First-principles data

an O vacancy near the interface of HfO2/SiO2 on Si(001) (model 2) (0.8 Å into the amorphous SiO2 from interface 1, the upper (001) face of Si against SiO2, total charge 0, reaction: Si-Si + H2O → Si-OH + H-Si) was studied in r²SCAN+rVV10 (remark: one path at one site in one model; not checked against measurements), where its energy change from the isolated neutral site and gaseous H₂O to the initial state equals -0.41 eV, its transition-state energy, ETS, with the bare neutral site and H₂O in the gas phase as the energy zero equals 0.66 eV and its FS energy referenced to the separated reactants, neutral site and gas-phase H₂O equals -2.10 eV.
an O vacancy near the SiO₂/strained-Si₀.₇₅Ge₀.₂₅(001) interface, strain set by Si (5.7 Å into the amorphous SiO2 from interface 1, total charge 0, reaction: Si-Si + H2O → Si-OH + H-Si) was studied in r²SCAN+rVV10 (remark: one path at one site in one model; not checked against measurements), where its energy change from the isolated neutral site and gaseous H₂O to the initial state equals -0.56 eV, its transition-state energy, ETS, with the bare neutral site and H₂O in the gas phase as the energy zero equals 0.85 eV and its FS energy referenced to the separated reactants, neutral site and gas-phase H₂O equals -2.26 eV.
Within DFT-r2SCAN, a regular Hf-O bond near the interface of orthorhombic Hf0.5Zr0.5O2(100) on amorphous SiO2 (0.2 Å into the orthorhombic Hf0.5Zr0.5O2 from interface 1, total charge 0, reaction: among the atoms of Hf-O + H2O, a step that breaks Hf-O, O-Si and O-H and forms O-H) (remark: one path at one site in one model; not checked against measurements) is found to have an energy change from the isolated neutral site and gaseous H₂O to the initial state of -1.04 eV and a FS energy referenced to the separated reactants, neutral site and gas-phase H₂O of -0.82 eV.
Within RPBE, a regular Al-O bond near the interface of amorphous Al₂O₃ on bixbyite In₂O₃(001) (0.4 Å into the amorphous Al2O3 from interface 1, total charge 0, reaction: Al-O + H2O → Al-OH + H-O) (remark: one path at one site in one model; the bonds that change differ from those named; not checked against measurements) is found to have an energy change from the isolated neutral site and gaseous H₂O to the initial state of 1.14 eV, a transition-state energy, ETS, with the bare neutral site and H₂O in the gas phase as the energy zero of 2.34 eV and a FS energy referenced to the separated reactants, neutral site and gas-phase H₂O of 1.24 eV.
Within DFT-r2SCAN, V_O near the m-HfO₂(001)/a-SiO₂ interface (2.2 Å into the amorphous SiO2 from interface 1, total charge 0, reaction: Si-Si + H2O → Si-OH + H-Si) (remark: one path at one site in one model; an end point may not be fully relaxed; may include a change elsewhere in the stack; not checked against measurements) is found to have an energy change from the isolated neutral site and gaseous H₂O to the initial state of -0.26 eV and a FS energy referenced to the separated reactants, neutral site and gas-phase H₂O of -1.35 eV.
normal Hf-O bond near the interface of a-HfO₂ on a-In₂O₃ (1.5 Å into the amorphous HfO2 from interface 2, total charge 0, reaction: Hf-O + H2O → Hf-OH + H-O) was studied in r²SCAN+rVV10 (remark: one path at one site in one model; the bonds that change differ from those named; not checked against measurements), where its energy change from the isolated neutral site and gaseous H₂O to the initial state equals -0.54 eV, its transition-state energy, ETS, with the bare neutral site and H₂O in the gas phase as the energy zero equals 0.19 eV and its FS energy referenced to the separated reactants, neutral site and gas-phase H₂O equals -0.15 eV.
an O vacancy near the interface of SiO₂ on the polar faces of GaN (6.1 Å into the amorphous SiO2 from interface 1, the Ga face, (0001), of GaN against SiO2, total charge 0, reaction: Si-Si + H2O → Si-OH + H-Si) was studied in HISS (remark: one path at one site in one model; may include a change elsewhere in the stack; not checked against measurements), where its energy change from the isolated neutral site and gaseous H₂O to the initial state equals -0.02 eV, its transition-state energy, ETS, with the bare neutral site and H₂O in the gas phase as the energy zero equals 0.90 eV and its FS energy referenced to the separated reactants, neutral site and gas-phase H₂O equals -2.87 eV.
Within HISS, normal Zn-O bond near the interface of a-HfO₂ on a-InGaZn₄O₇ (0.2 Å into the amorphous HfO2 from interface 1, total charge 0, reaction: among the atoms of Zn-O + H2O, a step that breaks O-Hf and O-H and forms Ga-O, Zn-O, Zn-O, O-Hf and O-H) (remark: one path at one site in one model; an end point may not be fully relaxed; not checked against measurements) is found to have an energy change from the isolated neutral site and gaseous H₂O to the initial state of -0.08 eV.
Within r²SCAN+rVV10, a regular Si-O bond near the interface of HfO2/SiO2 on Si0.75Ge0.25(001) strained to Si (0.5 Å into the amorphous SiO2 from interface 1, the upper (001) face of Si0.75Ge0.25 against SiO2, total charge 0, reaction: Si-O + H2O → Si-OH + H-O) (remark: one path at one site in one model; not checked against measurements) is found to have an energy change from the isolated neutral site and gaseous H₂O to the initial state of -1.84 eV and a transition-state energy, ETS, with the bare neutral site and H₂O in the gas phase as the energy zero of 0.85 eV.
Within DFT-HSE06, a regular Si-N bond near the interface of Si3N4 on the polar faces of GaN (1.1 Å into the amorphous Si3N4 from interface 2, the N face, (000-1), of GaN against Si3N4, total charge 0, reaction: Si-N + H2O → Si-OH + H-N) (remark: one path at one site in one model; the bonds that change differ from those named; an end point may not be fully relaxed; may include a change elsewhere in the stack; not checked against measurements) is found to have an energy change from the isolated neutral site and gaseous H₂O to the initial state of 0.05 eV.
normal In-O bond near the interface of a-Al₂O₃ on a-In₃GaZn₂O₈ (3.3 Å into the amorphous In3GaZn2O8 from interface 2, total charge 0, reaction: In-O + H2O → In-OH + H-O) was studied in RPBE (remark: one path at one site in one model; an end point may not be fully relaxed; not checked against measurements), where its energy change from the isolated neutral site and gaseous H₂O to the initial state equals 1.14 eV, its transition-state energy, ETS, with the bare neutral site and H₂O in the gas phase as the energy zero equals 1.51 eV and its FS energy referenced to the separated reactants, neutral site and gas-phase H₂O equals 1.01 eV.
Within DFT-r2SCAN, normal Zn-O bond near the interface of a-Al₂O₃ on a-InGaZn₄O₇ (0.2 Å into the amorphous Al2O3 from interface 1, total charge 0, reaction: Zn-O + H2O → Zn-OH + H-O) (remark: one path at one site in one model; not checked against measurements) is found to have an energy change from the isolated neutral site and gaseous H₂O to the initial state of 0.39 eV, a transition-state energy, ETS, with the bare neutral site and H₂O in the gas phase as the energy zero of 1.78 eV and a FS energy referenced to the separated reactants, neutral site and gas-phase H₂O of 0.50 eV.
a regular Si-Si bond near the Si(001)/SiO₂ interface (nitrided SiO₂) (1.2 Å into the Si from interface 1, total charge 0, reaction: Si-Si + H2O → Si-OH + H-Si) was studied in RPBE (remark: one path at one site in one model; not checked against measurements), where its energy change from the isolated neutral site and gaseous H₂O to the initial state equals 0.24 eV, its transition-state energy, ETS, with the bare neutral site and H₂O in the gas phase as the energy zero equals 2.23 eV and its FS energy referenced to the separated reactants, neutral site and gas-phase H₂O equals 0.95 eV.